{"compound": "H in place of one Ir atom 3.8 Å below the Ir(100) surface", "system": "H sits at the side of the vacancy, whose formation is included", "method": "RPBE on rescaled rev-vdW-DF2 geometries", "remark": "the same calculation in rev-vdW-DF2 missed its lab check on pure metals; the real surface reconstructs, unlike this one", "substitutional energy of H in place of Ir (H from ½ H2 gas, Ir to bulk Ir) [eV]": 1.97}
{"compound": "Co/Si-terminated CoSi2(110) with one Si atom in the outermost plane replaced by Ga", "method": "rev-vdW-DF2", "remark": "this method missed its lab check on pure metals", "E_form(Ga_Si) with respect to GaH3(g) − 3/2 H2(g) and solid Si [eV]": -1.41, "E_segr from a like site at 3.8 Å depth to this site (negative if exothermic) [eV]": -0.52}
{"compound": "Ir substituting for one Co atom 1.9 Å beneath the (0001) surface of ferromagnetic Co", "method": "rev-vdW-DF2", "remark": "this method missed its lab check on pure metals", "substitution energy of Ir for Co relative to solid Ir and ferromagnetic bulk Co [eV]": 0.32, "E_segr from a like site at 4.0 Å depth to this site (negative if exothermic) [eV]": 0.13}
{"compound": "substitutional I at the Si site 2.6 Å below the Si/Ti-terminated Ti5Si3(0001) surface", "method": "BEEF-vdW on rescaled rev-vdW-DF2 geometries", "remark": "the same calculation in rev-vdW-DF2 missed its lab check on pure metals", "E_f(I_Si) vs. HI(g) − 0.5 H2(g) and solid Si [eV]": 2.65}
{"compound": "Mo(100) with one top-layer Mo atom replaced by Zr", "method": "RPBE on rescaled rev-vdW-DF2 geometries", "remark": "the same calculation in rev-vdW-DF2 missed its lab check on pure metals", "ΔE_sub (Zr from Zr(s), Mo to Mo(s)) [eV]": -1.19, "E_segr from a like site at 4.6 Å depth to this site (negative if exothermic) [eV]": -1.41}
{"compound": "Mg in place of one Si atom 0.5 Å below the Si/Ti-terminated C54-TiSi2(131) surface", "system": "axes a < b < c", "method": "rev-vdW-DF2", "remark": "this method missed its lab check on pure metals", "ΔE_sub (Mg from Mg(s), Si to Si(s)) [eV]": 0.42, "E_segr from a like site at 4.6 Å depth to this site (negative if exothermic) [eV]": -1.10}
{"compound": "La on W's site in amorphous Ru46W28N26", "system": "mean over sites", "method": "RPBE on r2SCAN geometries", "remark": "not checked against measurements; a learned potential made the glass; only 2 sites gave a value", "E_sub with μ_La and μ_W set to the bulk elements [eV]": 0.02}
{"compound": "single Ir_Al defect in the first atomic layer of CoAl(110) (Al/Co termination)", "method": "r2SCAN+rVV10 on rescaled rev-vdW-DF2 geometries", "remark": "the same calculation in rev-vdW-DF2 missed its lab check on pure metals; the slab may have a lower magnetic state", "ΔE_sub (Ir from Ir(s), Al to Al(s)) [eV]": 1.82, "E_segr from a like site at 4.1 Å depth to this site (negative if exothermic) [eV]": -0.87}
{"compound": "amorphous Mo2C with one Mo atom replaced by B", "system": "sample mean, one value per site", "method": "DFT (r2SCAN)", "remark": "not checked against measurements; a learned potential made the glass", "E_sub with μ_B and μ_Mo set to the bulk elements [eV]": 0.86}
{"compound": "Nb_Si defect 4.5 Å beneath the Mo/Si-terminated tetragonal MoSi2(110) surface", "method": "r2SCAN+rVV10 on rescaled rev-vdW-DF2 geometries", "remark": "the same calculation in rev-vdW-DF2 missed its lab check on pure metals", "ΔE_sub (Nb from Nb(s), Si to Si(s)) [eV]": 2.40}
{"compound": "Al/Ir-terminated IrAl(110) with one Ir atom 0.3 Å below the surface replaced by Nb", "method": "BEEF-vdW on rescaled rev-vdW-DF2 geometries", "remark": "the same calculation in rev-vdW-DF2 missed its lab check on pure metals", "ΔE_sub (Nb from Nb(s), Ir to Ir(s)) [eV]": 1.39, "E_segr from a like site at 4.4 Å depth to this site (negative if exothermic) [eV]": -1.26}
{"compound": "N-terminated (10-11) surface of epsilon-phase TaN containing one Zn-on-Ta point defect at a depth of 3.7 Å", "method": "RPBE on rescaled rev-vdW-DF2 geometries", "remark": "the same calculation in rev-vdW-DF2 missed its lab check on pure metals", "ΔE_sub (Zn from Zn(s), Ta to Ta(s)) [eV]": 3.67}
{"compound": "amorphous Ir45Ta55 with one Ta atom replaced by Au", "system": "sample mean, one value per site", "method": "PBEsol on r2SCAN geometries", "remark": "not checked against measurements; a learned potential made the glass; only 2 sites gave a value", "E_sub with μ_Au and μ_Ta set to the bulk elements [eV]": 0.76}
{"compound": "Ir in place of one Rh atom 0.5 Å below the Si-terminated MnP-type RhSi(011) surface", "system": "axes b < a < c", "method": "RPBE on rescaled rev-vdW-DF2 geometries", "remark": "the same calculation in rev-vdW-DF2 missed its lab check on pure metals", "ΔE_sub (Ir from Ir(s), Rh to Rh(s)) [eV]": 0.25, "E_segr from a like site at 3.3 Å depth to this site (negative if exothermic) [eV]": 0.02}
{"compound": "amorphous Ni50Zr50 with one Zr atom replaced by Ta", "system": "sample mean, one value per site", "method": "DFT (r2SCAN)", "remark": "not checked against measurements; a learned potential made the glass; only 2 sites gave a value", "E_sub with μ_Ta and μ_Zr set to the bulk elements [eV]": 0.43}
{"compound": "one Sn_Ti substitutional defect at 4.2 Å depth under the TiN(100) surface", "method": "BEEF-vdW on rescaled rev-vdW-DF2 geometries", "remark": "the same calculation in rev-vdW-DF2 missed its lab check on pure metals", "E_f(Sn_Ti) with μ_Sn from solid α-Sn and μ_Ti from solid Ti [eV]": 6.81}